First-principles data

reaction AlH₂(dmap)* → AlH₂* + dmap* on Ni(111), dmap: 1-dimethylamino-2-propoxide by RPBE//rev-vdW-DF2 (remark: only an estimate, as no saddle converged; a reactant or product has no intact minimum; further bonds break past the saddle) -> energy barrier for the surface reaction from the adsorbed initial state 2.04 eV, ETS − E(gas-phase reactant) 1.32 eV
gas-phase protolysis MoHCp(CO)3 + HI → MoHI(CO)3 + CpH by r2SCAN-D4//ωB97X-D3(BJ) (remark: the same calculation in ωB97M-V missed its lab check on transition metals' reaction enthalpies) -> enthalpy change of the reaction at 298 K 114.1 kJ mol⁻¹
initially bare GaAs(110), after adsorbing 2.2 HBr per nm², removal of one surface atom as AsBr3(g), 1.35 nm² cell by HSE06//r2SCAN+rVV10 (remark: not checked against measurements; an upper bound) -> minimum removal energy over the sites sampled, any ligands coming from the surface 5.51 eV
polar orthorhombic (Pca21) ZrO2 with Y on 6.25% of the cation sites and Cl on 3.12% of the anion sites, stress-free, one quasi-random Zr30Y2O62Cl2 cell, uniform polarization reversal with oxygen crossing the cation planes, through Pbcm by r2SCAN+rVV10 (remark: this method missed its lab check; real films switch at far lower fields) -> intrinsic switching field from the maximum slope of the energy path, forward 12.0 MV/cm, intrinsic Ec from the steepest slope of the path (backward) 11.8 MV/cm
RuAl (Pm-3m), F at a vacancy of Ru near Ru on Al's site by r2SCAN + defect scattering theory (remark: not checked against measurements; it's magnetic in only some functionals) -> specific residual resistivity (dilute limit) 14.4 μΩ cm per at.%
RhCl₃ + SiHCl → Rh(SiHCl₂)Cl₂ (insertion, gas phase) by CCSD(T)//ωB97X-D3(BJ) (remark: the same calculation in ωB97M-V missed its lab check on transition metals' reaction enthalpies; a ground state's spin is unsure) -> enthalpy change of the reaction at 298 K -372.3 kJ mol⁻¹
amorphous In-Zn mixed oxide with a molar In-to-Zn ratio of 1:1, Zn atom (bonded to 4 O; 2.22 Å from the defect) at an O vacancy (charge +2; the missing O was bonded to 2 In and 2 Zn; nearest metals Zn at 2.1 Å, Zn at 2.2 Å, In at 2.3 Å, In at 2.8 Å and In at 3.3 Å) by DFT-r2SCAN (remark: not checked against measurements; a learned potential made the glass; without the cell's charged background, about 0.2 eV higher per unit of positive charge; with the core hole its sign may differ) -> Zn 1s binding energy shift in the initial-state approximation, relative to the Zn mean in the pristine film 0.72 eV, initial-state Zn 1s core-level binding energy shift relative to the same atom in the defect-free structure 0.64 eV
aluminum nitride, complex of substitutional Be on the Al site and a missing N atom, total magnetic moment 1 μB for q = +1 and 0 μB for q = 0 by DFT-HSE06 (remark: such barriers missed their lab check, and real ones can be far lower) -> classical thermal barrier for electron capture from the 1D configuration-coordinate model, starting charge state +1 1.59 eV, nonradiative electron capture barrier in the Marcus approximation, charge state +1 before capture 1.58 eV, ΔEb for hole capture, q = 0 (classical, from potential energy curves along the configuration coordinate) 0.12 eV, Marcus-theory energy barrier to hole capture, initial charge 0 0.08 eV
hydroxyl-terminated wurtzite ZnO(0001) with bridging OH at a surface density of 5.6 nm⁻², surface Zn atom (bonded to 4 O; 1.3 Å below the adsorbate-free surface's top heavy atom; one of 4 alike) beside intact adsorbed HfCp(NMe2)3, areal coverage of 0.92 per square nanometer by r2SCAN+rVV10 (remark: the slab has an unscreened polarization field; partly dissociated, with a bond stretched by over 18%; a bond of the surface opens) -> minimum Zn–O bond length 1.97 Å, maximum bond distance r_max(Zn–O) 2.09 Å
W on Ga's site with added F near the interface of amorphous HfO2 on amorphous InGaZnO4, 6.1 Å into the amorphous InGaZnO4 from interface 1 by DFT-r2SCAN (remark: one site in one model; includes a wider rearrangement of the stack; an unsure charge correction; not checked against measurements) -> energy released on binding a free F atom, with the Fermi level at the valence-band maximum of amorphous InGaZnO₄ 1.82 eV, fluorine binding energy (positive when bound, relative to the free atom) for a midgap Fermi level in amorphous InGaZnO₄ 2.57 eV, dissociation energy for release of a free F atom, EF = E_CBM of a-InGaZnO₄ 3.33 eV
hydroxylated (1̄11) surface of monoclinic HfO₂ with 2.3 terminal OH/nm² and 2.3 bridging OH/nm², band of the symmetric Hf-O stretch of OH bonded to two Hf (mixed with the bend of OH bonded to two Hf; Hf-O stretch of OH bonded to two Hf; 2 modes per cell) at the reacting site after the step O-H* + HfBr4 → O-HfBr3* + HBr, in-plane cell area of 1.3 nm² by r2SCAN+rVV10 (remark: the product may have lower forms; less sure, as it couples to atoms that were held) -> band composition (share of the assigned motion) 49 %
bare rutile GeO2(110), ordered monolayer of the alcohol C18H38O (R-OH → RO* + H*, R = octadecyl, H* on a surface anion), 3.74 molecules per nm², 2 per cell by rev-vdW-DF2 (remark: this kind of calculation missed its lab check; sensitive to the slab's thickness; such changes were mostly too negative; protons moved, so the layer isn't quite the equation's product) -> work function change upon coating (vacuum level shift, no band bending) -2.28 eV
gallium phosphide, substitutional Ag on the Ga site by DD-RSH-CAM -> 300 K emission peak width (FWHM) for capture of a CBM electron by the -1 charge state 0.22 eV
SiCl₃F adsorbed on silicon-terminated ZrSi₂(021) (lattice axes c < a < b) by detailed balance with unit sticking on optB88-vdW//rev-vdW-DF2 (remark: the same calculation in rev-vdW-DF2 missed its lab check on binding energies) -> log10 of the rate constant for desorption in s⁻¹ at 200 °C 11.8, log10 of the rate constant for desorption in s⁻¹ at 300 °C 12.4, log10 of the rate constant for desorption in s⁻¹ at 400 °C 12.9
molybdenum disilicide (I4/mmm), silicon-on-molybdenum-site plus molybdenum monovacancy pair by RPBE + transition-state theory with r2SCAN vibrations (remark: the same calculation in r2SCAN missed its lab check on diffusion in compounds; a lower path may exist) -> log10(D_defect,c / cm² s⁻¹) at 300 °C -51.4
the aqueous oxidation of the Si-H bond of SiH2(SiH3)-H (a cluster model of silicon) by H2O2 with HF, 3 further explicit waters, etchant at 1 mol/L, its parts already together, multistep oxidation by ωB97M-V/SMD//B3LYP-D4 (remark: this method missed its lab check) -> electronic energy of the reactant complex relative to the isolated reactants -16.4 kJ mol⁻¹, relative electronic energy of TS1 (Si–F formation and 2 H transfers, separated reactants taken as zero) 49.3 kJ mol⁻¹, ΔEel(separated reactants → intermediate adduct) 36.8 kJ mol⁻¹, relative electronic energy of TS2 (H-O forming, Si-H breaking, O-O breaking, H transfer) vs. separated reactants 106.9 kJ mol⁻¹, electronic energy change from the isolated reactants to the product complex -444.3 kJ mol⁻¹